First-principles data

Calculations on CaGa3 in Pm-3m with DFT-HSE06 yield a density of states within about 0.2 eV of the Fermi level of 0.393 states/eV per atom, a mean Fermi velocity of 9.363 10⁵ m/s, a shear modulus (Hill average) of 34.09 GPa, a Young's modulus (Hill average) of 82.07 GPa, an elastic constant C11 of 84.74 GPa and an elastic constant C12 of 26.85 GPa. Calculations on MgTiPtPd in F-43m with DFT-r2SCAN yield a density of states within about 0.2 eV of the Fermi level of 0.719 states/eV per atom, a mean Fermi velocity of 3.979 10⁵ m/s, a Drude plasma energy (mean over directions) of 4.490 eV and a resistivity times mean free path, ρλ (mean over directions) of 10.18 10⁻¹⁶ Ω m².